{"formula": "orthorhombic SrLaIn", "sg": "Pnma, no. 62", "xc": "DFT-r2SCAN", "plasmonic quality factor −ε_1/ε_2 at 633 nm": 0.21, "α_s (opaque sample) [%]": 45, "light transmittance τ_v of a 10 nm layer [%]": 28, "spectral width of the indefinite-permittivity range [eV]": 0.00, "⟨ε_2^inter⟩ (800–2500 nm)": 29}
{"formula": "orthorhombic SnGe₄Te₅", "sg": "Immm, no. 71", "xc": "r2SCAN+rVV10", "plasmonic quality factor −ε_1/ε_2 at 633 nm": 0.88, "α_s (opaque sample) [%]": 23, "light transmittance τ_v of a 10 nm layer [%]": 9, "spectral width of the indefinite-permittivity range [eV]": 0.00, "⟨ε_2^inter⟩ (800–2500 nm)": 81}
{"formula": "cubic yttrium sesquicarbide", "sg": "I4̄3d, no. 220", "xc": "DFT-r2SCAN", "plasmonic quality factor −ε_1/ε_2 at 633 nm": 0.97, "α_s (opaque sample) [%]": 42, "light transmittance τ_v of a 10 nm layer [%]": 48, "⟨ε_2^inter⟩ (800–2500 nm)": 41}
{"formula": "trigonal Sc₂Ir₃Ga", "sg": "P3̄m1, no. 164", "xc": "DFT-r2SCAN", "plasmonic quality factor −ε_1/ε_2 at 633 nm": 0.20, "α_s (opaque sample) [%]": 42, "light transmittance τ_v of a 10 nm layer [%]": 28, "spectral width of the indefinite-permittivity range [eV]": 0.00, "⟨ε_2^inter⟩ (800–2500 nm)": 54}
{"formula": "trigonal Bi₂SbTe₃", "sg": "P3̄m1, no. 164", "xc": "r2SCAN+rVV10", "plasmonic quality factor −ε_1/ε_2 at 633 nm": 0.00, "α_s (opaque sample) [%]": 34, "light transmittance τ_v of a 10 nm layer [%]": 7, "spectral width of the indefinite-permittivity range [eV]": 0.00, "⟨ε_2^inter⟩ (800–2500 nm)": 31}
{"formula": "monoclinic Sn₄Te₂SeS", "sg": "P2/m, no. 10", "xc": "r2SCAN+rVV10", "plasmonic quality factor −ε_1/ε_2 at 633 nm": 0.04, "α_s (opaque sample) [%]": 36, "light transmittance τ_v of a 10 nm layer [%]": 10, "spectral width of the indefinite-permittivity range [eV]": 0.00, "⟨ε_2^inter⟩ (800–2500 nm)": 27}
{"formula": "rhombohedral Ca₅Al₂", "sg": "R3̄m, no. 166", "xc": "DFT-r2SCAN", "plasmonic quality factor −ε_1/ε_2 at 633 nm": 0.37, "α_s (opaque sample) [%]": 46, "light transmittance τ_v of a 10 nm layer [%]": 36, "spectral width of the indefinite-permittivity range [eV]": 0.00, "⟨ε_2^inter⟩ (800–2500 nm)": 29}
{"formula": "tetragonal Ca₂CoPdN", "sg": "P4/mmm, no. 123", "xc": "DFT-r2SCAN", "plasmonic quality factor −ε_1/ε_2 at 633 nm": 0.09, "α_s (opaque sample) [%]": 50, "light transmittance τ_v of a 10 nm layer [%]": 34, "spectral width of the indefinite-permittivity range [eV]": 0.00, "⟨ε_2^inter⟩ (800–2500 nm)": 29}